Task: estimate the DFT-r2SCAN result for Sc on Ga's site next to a vacancy of N in wurtzite GaN (P63mc) (charge +1, atom: Ga with 3 N at 1.92 to 1.95 Å, 2.0 Å from the defect) (remark: the vacancy's electrons may be shared out unevenly).
Answer: ground-state q_Bader(Ga) 1.15 e and Δq_Bader(Ga) relative to the pristine bulk -0.46 e

Task: estimate the DFT-r2SCAN result for lithium at an interstitial site complexed with nitrogen at the oxygen position in beta-gallia (C2/m, No. 12) (charge state 0, at the O site coordinated by 4 Ga at 1.87–2.07 Å).
Answer: net Bader charge of one gallium atom located 1.1 Å from the centre of the defect 1.89 e, net Bader charge of one oxygen atom located 1.4 Å from the centre of the defect -1.34 e, net Bader charge of one oxygen atom located 1.7 Å from the centre of the defect -1.34 e, net Bader charge of one gallium atom located 2.3 Å from the centre of the defect 1.95 e, net Bader charge of one gallium atom located 2.5 Å from the centre of the defect 1.93 e and net Bader charge of one oxygen atom located 2.5 Å from the centre of the defect -1.33 e